compound, space group, theory, theoretical energy gap including spin-orbit interaction [eV]
monoclinic Li2SrPuCl8, "P2/m, no. 10", r²SCAN+rVV10, 1.06